Within DFT (r2SCAN), the (100) face of AlZn$_{2}$Ti$_{5}$ (space group I4/mmm) (slab thickness = 5.9 Å) is found to have a nearest-neighbor distance averaged over all atoms of 2.732 Å, a height difference between the highest and lowest nuclei in the film of 3.941 Å and a closest atom–atom distance of 2.688 Å.
Within PBEsol+DMFT, Nb substituting for Ti in MgTiFe4 (space group F-43m) (1 in 4) is found to have a maximum long-time d-shell magnetic moment in the paramagnetic phase of 1.184 μ_B and a largest instantaneous d-shell magnetic moment of 2.099 μ_B.
Within DFT (r2SCAN), a neutral vacancy on the O sublattice (VO) in Zr$_{4}$C$_{3}$O (space group Cmmm) (32-atom supercell) is found to have a density of states within about 0.4 eV of the Fermi energy of 0.245 states/eV per atom.
The (101) surface of Zr3Pd2Al (space group P4/mmm) (11.7 Å film) was studied in hybrid DFT (HSE06), where its calculated bandgap equals 0.00 eV.